With rev-vdW-DF2, we obtain for RhCl adsorbed on Rh(111) with a precoverage of 4.0 CO nm⁻² (A = 1.01 nm²) a minimum Rh(ads)-Rh(surf) bond distance of 2.53 Å, a minimum bond length from adsorbed-species chlorine to surface rhodium of 2.40 Å and a r(Rh–Cl) within the adsorbate of 2.28 Å.